Calculated properties

Formula  System  Functional  Remark  Result
amorphous indium-zinc oxide (1:2 In:Zn)  Zn atom (bonded to 4 O at 1.94 to 2.01 Å) (the higher in coupling of 2 such), defect-free quenched configuration #7  HSE06 on r2SCAN geometries  such values missed their lab check; a learned potential made the glass  quadrupole coupling C_Q of ⁶⁷Zn -15.9 MHz
amorphous gallium-zinc oxide (1:5 Ga:Zn)  Zn atom (bonded to 4 O; 3.09 Å from the defect) at interstitial H (charge +1; as a hydroxyl; nearest metals Ga at 2.4 Å, Zn at 2.4 Å, Zn at 2.5 Å, Ga at 2.6 Å and Zn at 2.7 Å)  DFT (r2SCAN)  such values missed their lab check; a learned potential made the glass  quadrupole coupling C_Q of ⁶⁷Zn -28.8 MHz; field-gradient asymmetry η 0.46